DFT results

zinc beryllium telluride (ZnBe3Te4) in I-42m, No. 121; HSE06+D3; formation enthalpy: -0.46 eV/atom
silver fluoride (AgF) in P6_3/mmc, No. 194, (10-10) facet; r²SCAN (remark: on (10−10), nearest to Ag and F); Ea(H2(g) dissociative adsorption, r2SCAN): 0.29 eV; activation barrier Ea for H2(ads) dissociation calculated with the r2SCAN functional: 0.40 eV; H2 dissociation TS energy (r2SCAN): 0.29 eV; r2SCAN dissociative adsorption energy of H2 (adjacent fragments): -1.31 eV